## Hg₂Mg(100) surface in I4/mmm, film 9.8 angstroms in thickness
DFT (PBE) results
remark: doubtful
mean density of states in a window of roughly ±0.2 eV centred on E_F: 0.431 states/eV per atom

## Ru₂Si₂Y in I4/mmm
DFT (r2SCAN) results
mean density of states in a window of roughly ±0.2 eV centred on E_F: 0.463 states/eV per atom

## NbGaC2 in P-3m1
DFT (PBE) results
mean density of states in a window of roughly ±0.2 eV centred on E_F: 0.120 states/eV per atom

## face-centered cubic Sn(110) surface, film 8.5 angstroms in thickness
DFT (PBE) results
mean density of states in a window of roughly ±0.2 eV centred on E_F: 0.649 states/eV per atom

## ordered NiGe₀.₅Si₀.₅(100) surface in Pmn2₁, film 5.1 angstroms in thickness
DFT (PBEsol) results
mean density of states in a window of roughly ±0.2 eV centred on E_F: 0.441 states/eV per atom

## HfNi₂Si₂(100) surface in I4/mmm, film 3.7 angstroms in thickness
PW91 results
mean density of states in a window of roughly ±0.2 eV centred on E_F: 0.628 states/eV per atom

## Nb(110) surface, film 7.0 angstroms in thickness
DFT-LDA results
mean density of states in a window of roughly ±0.2 eV centred on E_F: 1.391 states/eV per atom

## IrSi₂Ti in Pmc2₁
DFT (r2SCAN) results
mean density of states in a window of roughly ±0.2 eV centred on E_F: 0.559 states/eV per atom

## monoclinic CuF2 in P21/c, (010) surface, 11.6 Å film
DFT (PBE) results
mean density of states in a window of roughly ±0.2 eV centred on E_F: 0.786 states/eV per atom

## GdSb₂Y in R-3m
DFT (PBE) results
remark: doubtful
mean density of states in a window of roughly ±0.2 eV centred on E_F: 0.157 states/eV per atom
spin polarization near E_F: 1.77 %

## Co₂Ge(010) surface in Pnma, film 7.6 angstroms in thickness
DFT (PBEsol) results
mean density of states in a window of roughly ±0.2 eV centred on E_F: 1.108 states/eV per atom
spin polarization near E_F: -52.26 %
maximum local spin moment: 1.307 μ_B

## NbTi(100) surface in Cmmm, film 8.1 angstroms in thickness
DFT-LDA results
mean density of states in a window of roughly ±0.2 eV centred on E_F: 1.298 states/eV per atom

## C₂CrNb(11-20) surface in P-6m2, film 5.8 angstroms in thickness
DFT (r2SCAN) results
remark: doubtful
mean density of states in a window of roughly ±0.2 eV centred on E_F: 0.843 states/eV per atom

## monoclinic C₅Nb₆(110) surface, film 4.5 angstroms in thickness
DFT (PBEsol) results
mean density of states in a window of roughly ±0.2 eV centred on E_F: 0.731 states/eV per atom

## Cu₄Pt(001) surface in Immm, film 6.6 angstroms in thickness
DFT-LDA results
mean density of states in a window of roughly ±0.2 eV centred on E_F: 0.446 states/eV per atom

## BiIn in P4/nmm
revPBE results
remark: doubtful
mean density of states in a window of roughly ±0.2 eV centred on E_F: 0.264 states/eV per atom